Computed values

Compound & Case & Functional & Remark & Fermi energy measured from the bottom of the conduction band for rigid filling of the undoped host bands with as many electrons [eV] & DOS(E$_F$) of the pristine host under equivalent rigid-band electron doping [per eV per cm³] \\
\hline
anatase TiO2 (I41/amd) with Ta on 1.56% of the Ti sites (4.6×10²⁰ cm⁻³) & periodic array of neutral dopants, at the undoped r2SCAN lattice, no spin-orbit coupling & r2SCAN & not checked against measurements & 0.213 & 3.6e+21 \\
HfS2 (P-3m1) with Cl on 1.04% of the S sites (3.1×10²⁰ cm⁻³) & bulk layered crystal, periodic array of neutral dopants, at the undoped r2SCAN+rVV10 lattice, no spin-orbit coupling & LAK on r2SCAN+rVV10 geometries & not checked against measurements & 0.072 & 7.1e+21 \\